Within DFT-PBEsol, a free-standing 2D crystal of TiBr₂ (titanium(II) bromide) (with the lattice vectors of ZrBr₂) (remark: doubtful: the gap is so narrow that the bands may be inverted) is found to have an electron effective mass of 1.15 m_e. Within DFT-PBE, Co1 Mn1 Ni6 [P4/mmm] is found to have an enthalpy of formation of -0.05 eV atom⁻¹.